First-principles data

According to PBEsol, the (1 0 0) facet of PrCu₉Cd₂ (P4/mbm) (d_slab = 8.3 Å) has a net moment of 0.2 μB per atom.
At the PBEsol+SOC level, Fe₆Co (I4/mmm) shows a net moment of 2.2 μB per atom.
According to HSE06, MoGaO₄ (I4₁md) has a net moment of 0.2 μB per atom.
At the PBEsol level, the (1 0 0) facet of Co₃B (Pnma) (d_slab = 10.2 Å) shows a net moment of 0.9 μB per atom.
At the DD-r2SCANH level, KNaMnH₆ (F4̄3m) shows a net moment of 0.3 μB per atom.
According to r2SCAN, the (100) surface of PdCo2Ge2 (P4/mbm) (10.2 Å film) (remark: doubtful) has a net moment of 0.3 μB per atom.
According to TASK, the (0 0 1) facet of Na₂IrO₄ (C2/m) (d_slab = 15.7 Å) has a net moment of 0.1 μB per atom.
According to PBEsol, the (0 0 1) facet of IrCo (I4₁/amd) (d_slab = 7.4 Å) has a net moment of 0.6 μB per atom.
At the r2SCAN level, EuHCl (P4/nmm) shows a net moment of 2.3 μB per atom.
At the r2SCAN level, the (112̄0) facet of PtNiO₂ (R3̄m) (d_slab = 8.5 Å) (remark: not the ground state) shows a net moment of 0.2 μB per atom.
According to r2SCAN, the (1 0 0) facet of Nb₈Co (I4/mmm) (d_slab = 14.4 Å) has a net moment of 0.2 μB per atom.
At the HSE06 level, TiCr₂Te₆ (C2/m) shows a net moment of 0.6 μB per atom.
At the mTASK level, KUO₃ (Pm3̄m) shows a net moment of 0.2 μB per atom.
According to r2SCAN+rVV10, the (0 0 1) facet of MnFeB₃ (Cmcm) (d_slab = 8.8 Å) has a net moment of 0.8 μB per atom.
According to SOGGA, the (0001) facet of TaNb₂Co₉ (R3̄m) (d_slab = 6.2 Å) has a net moment of 0.6 μB per atom.
According to r2SCAN, the (1 1 0) facet of Co₄PtNi₄ (I4/mmm) (d_slab = 15.9 Å) has a net moment of 1.2 μB per atom.
At the rVV10 level, CrTe2I (C2/m) shows a net moment of 0.8 μB per atom.
At the LDA level, the (1 1 0) facet of Fe₄PdNi₅ (Pmmm) (d_slab = 4.1 Å) shows a net moment of 1.6 μB per atom.
At the HSE06 level, AuFeF₆ (P1̄) shows a net moment of 0.6 μB per atom.
According to PBEsol, the (100) surface of CoNi3Al3 (Imm2) (5.3 Å film) has a net moment of 0.2 μB per atom.
According to r2SCAN, Cs₂LiCrBr₆ (P3̄m1) has a net moment of 0.3 μB per atom.
At the HSE06 level, Ni3In (Pm-3m) shows a net moment of 0.4 μB per atom.
At the r2SCAN level, CsRbPuO2Br4 (Cm) shows a net moment of 0.2 μB per atom.
At the PBEsol+D3(BJ)-ATM level, the (1 0 0) facet of U₂SbN₂ (I4/mmm) (d_slab = 7.6 Å) shows a net moment of 0.4 μB per atom.